Simulation summary

## Al-terminated Al3Ta(110) surface with one Al atom at 5.3 Å depth replaced by P
r2SCAN+rVV10 on rescaled rev-vdW-DF2 geometries results
remark: the same calculation in rev-vdW-DF2 missed its lab check on pure metals
E_subst for P replacing Al, with μ(P) = E(PH3, gas) − (3/2)E(H2, gas) and μ(Al) = E(solid Al) per atom: 0.68 eV